| Formula | Case | Method | Remark | Change in transition-state energy from the clean surface, with both energies relative to the gas [eV] |
|---|---|---|---|---|
| HCOOH* → HCO* + OH* on CO-precovered Mo(321) (9.0 CO/nm²) | 1.11 nm² of surface per periodic cell | r²SCAN+rVV10//rev-vdW-DF2 | the same calculation in rev-vdW-DF2 missed its lab check on clean surfaces' barriers; the layer has a lower arrangement that the search missed; the barrier may be too high, as the path starts above the reactants' lowest state; the layer rearranges into a higher form than its reference, and a lower one may exist; the search may have missed a lower arrangement of the layer | 0.83 |
| reaction Rh(cod)(Cp)* → Rh(Cp)* + cod* on Rh(211) precovered with 1.1 (Cp) per nm² | 1.78 nm² cell, cod: 1,5-cyclooctadiene | r²SCAN+rVV10//rev-vdW-DF2 | the same calculation in rev-vdW-DF2 missed its lab check on clean surfaces' barriers; DFT didn't follow the whole path; the slab's lower magnetic state isn't used; the clean surface's value is doubtful | 0.65 |
| the reaction (CH3)2NNH2* → N(CH3)2* + NH2* on Ru(0001) precovered with 3.1 Me-amd per nm² | 1.59 nm² cell, Me-amd: N,N'-dimethylacetamidinate | r²SCAN+rVV10//rev-vdW-DF2 | the same calculation in rev-vdW-DF2 missed its lab check on clean surfaces' barriers; the barrier may be too high, as the path starts above the reactants' lowest state; the clean surface's cell may differ in width | 2.07 |
| AlH3(N(CH3)3)(a) → AlH3(a) + N(CH3)3(a) over Ir (111) at a Cl precoverage of 6.8 per nm² | 1.03 nm² of surface per periodic cell | RPBE//rev-vdW-DF2 | only an estimate, as no saddle converged; the clean surface's value is doubtful | -0.30 |